First-principles data

r2SCAN+U run on rhombohedral Ni2Fe3Cr(PO4)6 (#146) finished: ΔHf = -2.11 eV/atom
r2SCAN meta-GGA run on cubic Sc2CrH6 (#225) finished: ΔHf = -0.52 eV/atom
r2SCAN+U run on tetragonal Sr2FeVO6 (#123) finished: ΔHf = -2.65 eV/atom
r2SCAN meta-GGA run on tetragonal Fe8Cu (#139) finished: ΔHf = 0.04 eV/atom
r2SCAN meta-GGA run on tetragonal Mg2InGa (#123) finished: ΔHf = -0.11 eV/atom
r2SCAN+rVV10 run on monoclinic CsK2Na3Br6 (#12) finished: ΔHf = -1.86 eV/atom
r2SCAN+rVV10 run on triclinic FrGaSeS (#2) finished: ΔHf = -1.18 eV/atom
r2SCAN+U run on tetragonal BaSr2CrO5 (#140) finished: ΔHf = -2.85 eV/atom
r2SCAN meta-GGA run on Sc14ZrTi (Amm2) finished: ΔHf = 0.02 eV/atom
r2SCAN meta-GGA run on rhombohedral Ba3Rh7Si2 (#166) finished: ΔHf = -0.56 eV/atom
r2SCAN meta-GGA run on monoclinic Ba2CuGa (#11) finished: ΔHf = -0.24 eV/atom
r2SCAN meta-GGA run on hexagonal YPd2Zn3 (#191) finished: ΔHf = -0.67 eV/atom
r2SCAN+U run on monoclinic Ca3EuV4O12 (#6) finished: ΔHf = -2.97 eV/atom
r2SCAN meta-GGA run on hexagonal Nb5CuSn3 (#193) finished: ΔHf = -0.17 eV/atom
r2SCAN+U run on triclinic K2FeAlB2P4O16(OH)2 (#1) finished: ΔHf = -2.48 eV/atom
r2SCAN meta-GGA run on Gd2Mg3Ni2 (Cmmm) finished: ΔHf = -0.21 eV/atom
r2SCAN meta-GGA run on garnet-type Cd3Sc2Ge3O12 finished: ΔHf = -2.23 eV/atom
r2SCAN+rVV10 run on C2H2CaO4 (P43212) finished: ΔHf = -1.59 eV/atom
r2SCAN+U run on Cu3MgCr4O12 (Im-3) finished: ΔHf = -1.75 eV/atom
r2SCAN meta-GGA run on orthorhombic TiRuSi (#62) finished: ΔHf = -0.87 eV/atom
r2SCAN meta-GGA run on monoclinic BaRuGe2 (#11) finished: ΔHf = -0.46 eV/atom
r2SCAN meta-GGA run on orthorhombic NaTlSiO4 (#62) finished: ΔHf = -2.04 eV/atom
r2SCAN meta-GGA run on orthorhombic V5Ru6Zn (#71) finished: ΔHf = -0.34 eV/atom
r2SCAN meta-GGA run on tetragonal Ta3Pd2 (#139) finished: ΔHf = -0.31 eV/atom